First-principles data

| compound | system | theory | remark | segregation energy to the free surface, referenced to a substitutional solute in bulk Mo, most favourable site on either fracture surface (negative favours segregation) [eV] |
|---|---|---|---|---|
| In segregated at the Σ5 (210)[001] symmetric tilt grain boundary in bcc Mo | solute coverage of one atom per 0.89 nm² | DFT (r2SCAN) | not checked against measurements | -2.86 |